Calculated properties

Compound & Space group & Case & Method & Remark & Result \\
\hline
4H-SiC & P6$_3$mc & ($\mathrm{Sc_{Si}}$ + $\mathrm{F_{i}}$) complex, most stable geometry for each charge state & hybrid DFT (HSE06) & not checked against measurements & ΔE^f (q = +1, E$_F$ = E$_v$, hydrostatic, ΔV/V$_0$ = -1.5%) 408 meV; ΔE^f (q = +1, E$_F$ = E$_v$, hydrostatic, ΔV/V$_0$ = +1.5%) -397 meV; strain-induced shift in formation energy under -2% in-plane biaxial strain on (001), q = +1, E$_F$ = E$_{VBM}$ 876 meV; strain-induced shift in formation energy under +2% in-plane biaxial strain on (001), q = +1, E$_F$ = E$_{VBM}$ -709 meV; formation energy at -1% strain under [100] uniaxial stress relative to the unstrained crystal, charge state +1, energetically most favourable orientation, Fermi level at the valence band maximum 212 meV; formation energy at +1% strain under [100] uniaxial stress relative to the unstrained crystal, charge state +1, energetically most favourable orientation, Fermi level at the valence band maximum -133 meV \\
the gas-phase insertion MoHCp(CO)3 + SiCl2 → Mo(SiHCl2)Cp(CO)3 & - & - & transition-state theory with Eckart tunneling on ωB97M-V//ωB97X-D3(BJ) & this method missed its lab check on rates; may be far slower at low pressure & log10 per-collision reaction probability (HPL, 100 °C) -13.0; log10 per-collision reaction probability (HPL, 200 °C) -11.6; log10 per-collision reaction probability (HPL, 300 °C) -10.7; log10 per-collision reaction probability (HPL, 400 °C) -10.0 \\
gas-phase dissociative ionization e⁻ + NiF(iPr-amd) → NiF + iPr-amd⁺ (rearranged) + 2 e⁻ & - & iPr-amd: N,N'-diisopropylacetamidinato & PBE0-D3(BJ)//ωB97X-D3(BJ) & not checked against measurements & E$_{th}$ (thermochemical, 0 K) 9.56 eV \\
F-covered α-cristobalite SiO$_2$(101), 4.9 F per nm² & - & ligand transfer F* + SnCl2 → Cl* + SnFCl, which hands Cl to a top Si atom (originally bonded to 3 O and 1 F), 1.63 nm² supercell & ωB97M-V//r2SCAN+rVV10 with a CCSD(T) cluster correction & not checked against measurements & energy of adsorption before the reaction step (negative if bound) -0.51 eV; net reaction energy including product desorption, relative to the separated reactants 0.83 eV; energy of reaction from the isolated reactants to the adsorbed products, without desorption 0.32 eV; E$_{des}$(product) 0.51 eV \\
amorphous indium zinc oxide with an atomic In:Zn ratio of 5:1 & - & O atom (of a hydroxyl; neighbours In at 2.18 Å (which has 6 O), In at 2.19 Å (5 O), In at 2.32 Å (6 O); H at 0.983 Å; 0.98 Å from the defect) at interstitial H (charge +1; as a hydroxyl; nearest metals Zn at 2.3 Å, In at 2.4 Å, In at 2.4 Å, In at 2.6 Å and In at 3.7 Å) & DFT (r2SCAN) & not checked against measurements; a learned potential made the glass; without the cell's charged background, about 0.2 eV higher per unit of positive charge; with the core hole its sign may differ & O 1s XPS binding energy shift (initial-state approximation) referenced to the mean of all O sites in the defect-free film 0.82 eV; initial-state chemical shift of the O 1s XPS binding energy from the same atom's defect-free value 1.56 eV \\
Al(C$_2$H$_4$)(C$_2$H$_5$)$_2$ + OH abstraction channel of the gas-phase O + Al(C$_2$H$_5$)$_3$ reaction & - & - & PW6B95-D3(BJ)//ωB97X-D3(BJ) & the same calculation in ωB97M-V missed its lab check on activation energies; the saddle lies below the separated products & activation enthalpy ΔH‡ at 298 K for the triplet pathway from isolated reactants -171.8 kJ/mol \\
zinc-blende GaP & F-43m & Zn on Ga's site next to a vacancy of P, charge 0, atom: Zn with 3 P at 2.29 Å, part of the defect & r2SCAN ΔSCF & such values missed their lab check, which had only other elements; one k-point can split like atoms by about 0.3 eV & Zn 2p BE shift referenced to the zinc-on-gallium defect with charge -1 0.89 eV; Zn 2p initial-state CLS vs. Zn_Ga (q = -1) 0.73 eV; Zn 2p XPS shift due to final-state effects (referenced to zinc substituting for gallium in the -1 charge state) 0.16 eV \\
amorphous indium zinc oxide with an atomic In:Zn ratio of 1:2 & - & In atom (bonded to 5 O; to 6 O without the defect; 2.57 Å from the defect) at an O vacancy (charge +2; the missing O was bonded to 1 In and 3 Zn; nearest metals Zn at 2.1 Å, Zn at 2.3 Å, In at 2.6 Å, Zn at 2.9 Å and Zn at 2.9 Å) & DFT (r2SCAN) & such values missed their lab check, which had only other elements; a learned potential made the glass & C_Q(¹¹⁵In) -169 MHz; EFG asymmetry parameter η 0.58 \\
the gas-phase dissociation AlMe2(NC4H8)⁻ → AlMe2⁻ + NC4H8 & - & ligand: pyrrolidino & ωB97M-V//ωB97X-D3(BJ) & not checked against measurements; the ion is at best metastable & fragmentation energy at 0 K 2.88 eV \\
the first transition state in the aqueous cleavage of the Si-O bond of SiF3-OSiH3 (a cluster model of SiO2) by acid hydrolysis with H3O⁺ & - & 4 further explicit waters, etchant at 1 mol/L, associative path; at this point: Si-O forms & B3LYP-D4/C-PCM & - & Si-O bond distance (bond to the leaving group) 1.598 angstrom; imag. freq. (abs. value) 151 cm⁻¹; length of the partially formed Si-O bond 2.194 angstrom; attack angle relative to the bond to the leaving group 82 ° \\
(01$\bar{1}$2) surface of α-AlF$_3$ at its hexacoordinate site & - & ligand transfer F* + Sn(acac)2 → acac* + SnF(acac), which hands acac to a top Al atom (originally bonded to 6 F), 1.92 nm² supercell & HSE06-D3(BJ)//r2SCAN+rVV10 & r2SCAN+rVV10 missed its lab check on barriers; a lower path may exist; the product has a lower form; the saddle may be that of another motion & overall activation energy with desorption included, taken as the largest climb from any state to a later one 2.65 eV \\
Si-H/NH-terminated β-Si$_3$N$_4$(0001) at 6.0 and 6.0 nm⁻² respectively & - & etch step (*N)2(*NH)SiH + HF(g) + NH3(g) → (*N)2SiHF···*NH2 + NH3(g) (HF adding across the Si-N back bond (to *NH), with NH3 as the proton's relay), cell area 1.50 nm² & transition-state theory on RPBE//r2SCAN+rVV10 & r2SCAN+rVV10 missed its lab check on barriers & log10 of the rate constant in s⁻¹ for reaction from the adsorbed state at 25 °C -14.8; log10 of the rate constant in s⁻¹ for reaction from the adsorbed state at 250 °C -3.7; log10 of the rate constant in s⁻¹ for reaction from the adsorbed state at 600 °C 2.2 \\